Computed values

- InAlPAs [#156], constrained to the InGaPAs lattice: HSEsol calculated min. direct gap 1.284 eV
- Al8NAs4Sb3 [#156]: GGA-PBEsol average volume per atom 23.5 Å³ per atom
- PbSrSn2O6 [#123]: GGA-PBE electron band mass 0.22 mₑ
- TbLaTe6, sheet, +1.6% biaxial strain in its plane: r²SCAN average DOS within approximately ±0.2 eV of the Fermi level 0.254 states/eV per atom, spin polarisation in the vicinity of the Fermi level -7.61 %, maximum atom-resolved spin moment 5.967 μ_B
- ScCu2InO4 [#12], +3% axial strain along [001] at fixed cross-section: GGA-PBEsol strain energy Es 6.033 meV/atom, longitudinal stress in uniaxial tension (+) or compression (−) 5.133 GPa
- HgTe [F-43m], +4.5% shear strain between [110] and [001]: GGA-PBEsol mean distance to the closest neighbouring atom 2.811 Å, min. Te–1NN distance 2.811 Å, d_max from Te to its first coordination shell 2.828 Å
- AgCuSn [#107]: r²SCAN average DOS within approximately ±0.2 eV of the Fermi level 0.287 states/eV per atom, mean Fermi velocity ⟨vF⟩ 10.66 10⁵ m/s
- ZrO2 [#12]: HSE06@PBE calculated band gap 6.35 eV [observed: ZrO2 (phase not stated): band gap = 5.8 eV (gate oxide)]
- SiNiGe [P63/mmc]: PET-OMat-S (machine-learned potential) formation energy per atom 0.32 eV atom⁻¹
- In4Ga4SSe7 [#156], (0001) biaxial strain, ε = -1.5%: PBEsol+D3 electron band mass 0.13 mₑ
- Hf4S5Se3, sheet: LDA CBM depth below vacuum 5.37 eV
- zinc-blende BP: LDA+SOC electron band mass 0.31 mₑ [observed: electron mass = 0.67 m_e (zincblende, 300 K)]
- CaAg4Sb2 [#166], constrained to the CaAg4Bi2 lattice: GGA-PBE average DOS within approximately ±0.2 eV of the Fermi level 0.130 states/eV per atom
- Pb4SeSTe2 [#10]: WC (remark: doubtful) electron band mass 0.13 mₑ
- beta-Si3N4, starting from the P63/m structure: PBEsol+D3 calculated min. direct gap 4.248 eV [observed: Si3N4 (c (cubic), Fd-3m): band gap = 4.8 eV]
- Gd2Pt2Ge [#43]: PBE+U calculated gap between occupied and unoccupied bands at the sampled k-points (may overestimate the band gap, reported as 0 below 0.1 eV) 0.00 eV